Task: estimate the PBE0-D3(BJ)//ωB97X-D3(BJ) result for the gas-phase dissociative electron attachment e⁻ + B(CH2tBu)Cl2 → BCl2 + CH2tBu⁻ (remark: not checked against measurements).
Answer: thermodynamic threshold energy at 0 K 4.28 eV

Q: What does ωB97M-V//ωB97X-D3(BJ) give for the electron-induced cleavage of a free Co(SiH3)(CO)3 molecule into neutral Co(CO)3, the SiH3⁺ fragment ion and 2 outgoing electrons (remark: not checked against measurements; the double hybrid and the other functionals disagree)?
A: The thermodynamic threshold energy at 0 K is 9.96 eV.

Task: estimate the ωB97M-V//ωB97X-D3(BJ) result for the gas-phase ion-pair formation e⁻ + Te(SiMe3)F → Te(SiMe3)⁺ + F⁻ + e⁻ (remark: not checked against measurements).
Answer: thermodynamic threshold energy at 0 K 7.99 eV

Q: What does B2GP-PLYP-D3(BJ)//ωB97X-D3(BJ) give for the gas-phase ion-pair formation e⁻ + GeMe(NH2)3 → GeMe(NH2)2⁺ + NH2⁻ + e⁻ (remark: not checked against measurements)?
A: The thermodynamic threshold energy at 0 K is 8.93 eV.